* BaCuScSe3 [Cmcm, No. 63]: DFT (PBEsol) calculated widest gap near the Fermi level 0.498 eV, calculated gap between filled and empty levels 0.498 eV
* zincblende magnesium selenide [F-43m, No. 216], Ag_{Mg} defect, 1 of 27 replaced: PET-OMat-S (machine-learned potential) substitution energy 2.50 eV
* AlN [F-43m], Pd substituting for Al, 1 in 27: DD-r2SCANH calculated gap between filled and empty levels 2.622 eV, net spin moment of the cell 3 μB, largest spin moment on one atom 1.203 μB
* PbSSnTe(010) surface [Cm, No. 8], film 6.4 angstroms in thickness: HISS ionization potential 4.94 eV
* MnPt3 [P63/mmc]: DFT (r2SCAN) density of states within about 0.4 eV of the Fermi level 0.752 states/eV per atom, spin polarisation near the Fermi level 6.80 %, largest spin moment on one atom 4.061 μB [experimental value: MnPt3 (Pm-3m): ordered moment = 3.6 μB (for Mn)]
* Hf5In [P4/mmm, No. 123], Ti_{Hf} defect (site 3 of 3), 1 of 20 replaced: DFT (PBEsol) density of states within about 0.4 eV of the Fermi level 1.071 states/eV per atom
* NiTaV4 [Cmmm, No. 65]: DFT (r2SCAN) density 9.015 g/cm³, mean distance to the nearest neighbour 2.518 Å, lattice constant a 4.341 Å, lattice constant b 12.40 Å, lattice constant c 3.035 Å, mean distance from V to its 8 nearest neighbours 2.595 Å
* FeRh2Ge [I4/mmm], (100) surface, 7.9 Å film: hybrid DFT (HSE06) work function 4.48 eV